Simulation summary

| Crystal | Case | Functional | Remark | Result |
|---|---|---|---|---|
| surface reaction Ta(CH3)3Cl2(ads) + AlCl2(ads) → Ta(CH3)3Cl(ads) + AlCl3(ads) on Al-terminated Al3Ta(110) | - | r2SCAN+rVV10//rev-vdW-DF2 | the same calculation in rev-vdW-DF2 missed its lab check; an adsorbed state has a lower form, perhaps behind a barrier; the barrier may be too low, as DFT didn't follow the whole path; no saddle, as the path falls straight to the products | energy of the proposed path's top above the separately adsorbed reactants 0.30 eV |
| Mg-doped wurtzite ZnO with Mg on 50% of cation sites | film orientation (0001), -2% biaxial strain, single quasi-random Zn24Mg24O48 supercell, mono-domain | r2SCAN+rVV10 | not checked against measurements | elastic constant C11 215 GPa; elastic constant C12 128 GPa; elastic constant C13 110 GPa; elastic constant C33 230 GPa; elastic constant C44 39 GPa |
| gas-phase reaction Te(OtBu)2 + H2O → Te(OH)(OtBu) + tBuOH | - | ωB97M-V//PBE0-D3(BJ) | not checked against measurements | reaction enthalpy at 298 K 10.7 kJ/mol; Gibbs energy of reaction at 298 K and 1 bar -2 kJ/mol; Gibbs energy of reaction at 500 K and 1 bar -12 kJ/mol; Gibbs energy of reaction at 700 K and 1 bar -22 kJ/mol |
| methylated amorphous SiO2 with 2.8 × 10¹⁴ Si-CH3/cm² and 1.4 × 10¹⁴ OH/cm² (SiOCH model) | reaction Ru(dmbd)(CO)3 → Ru(dmbd)(CO)2* + CO (Ru(dmbd)(CO)3 = tricarbonyl(2,3-dimethylbutadiene)ruthenium), cell footprint 1.45 nm², gas pressure set to 10 Pa | transition-state theory on r2SCAN+rVV10 | not checked against measurements; one patch of a glass that a learned potential made; the slab may have a lower form | Arrhenius activation energy of desorption of the gaseous product (250 °C) 0.30 eV; log10 of the prefactor of desorption of the gaseous product in s⁻¹ (250 °C) 15.4; log10 of the rate constant of desorption of the gaseous product in s⁻¹ (250 °C) 12.5 |